V2Ag5Au3 (Amm2) was studied in DFT-HSE06, where its calculated band gap E<sub>g</sub> equals 0.00 eV.